Computed values

DFT (r2SCAN) run on AlN (P63mc), wurtzite structure, under a constant hydrostatic pressure of 8 GPa, in shear on (0001) along [1-100], other stresses relaxed, stress and strain counted from the hydrostatic state finished: d(Al–N) of the most stretched bond at shear strain γ = 0% = 1.865 Å, d(Al–N) of the most stretched bond at shear strain γ = 1.4% = 1.868 Å, d(Al–N) of the most stretched bond at shear strain γ = 3.5% = 1.873 Å, d(Al–N) of the most stretched bond at shear strain γ = 7% = 1.882 Å, d(Al–N) of the most stretched bond at shear strain γ = 10.5% = 1.891 Å, d(Al–N) of the most stretched bond at shear strain γ = 14% = 1.902 Å